{"formula": "InGaZnO4 (amorphous)", "case": "O atom (bonded to 1 In, 1 Ga and 1 Zn; to 1 In, 1 Ga and 2 Zn without the defect; 2.19 Å from the defect) at an O vacancy (charge +2; the missing O was bonded to 1 In, 1 Ga and 1 Zn; nearest metals Zn at 2.0 Å, Ga at 2.3 Å, In at 2.5 Å, Ga at 3.1 Å and Ga at 3.3 Å)", "xc": "HSE06 on r2SCAN geometries", "remark": "such values missed their lab check; a learned potential made the glass", "oxygen-17 quadrupolar coupling C_Q [MHz]": 4.28}
{"formula": "gas-phase reaction Ni(EtCp)2 → Ni(EtCp)(CH3) + cyclo[C(CH2)CHCHCHCH]", "xc": "r2SCAN+rVV10//PBE0-D3(BJ)", "remark": "the same calculation in ωB97M-V missed its lab check on main-group barriers; the saddle lies below the separated products; a bond opens before this saddle, over an unknown barrier", "Eyring activation enthalpy at 298 K (single step) [kJ/mol]": 248.7}